D019 MgCd3 (P63/mmc): theory against experiment

Lattice constant a. Calculations give 6.152 Å with GGA-PBEsol and 6.286 Å with GGA-PBE. In the lab it is 6.26 Å (Ni3Sn type), 6.23 Å (DO19), 6.234 Å (D0_19) and 6.233 Å (DO19).

Lattice constant c. Calculations give 4.998 Å with GGA-PBEsol and 5.121 Å with GGA-PBE. Measurements give 5.05 Å (DO19), 5.045 Å (D0_19), 5.045 Å (powder, 298 K, ordered, annealed and aged, X-ray diffraction) and 5.04 Å (Ni3Sn type).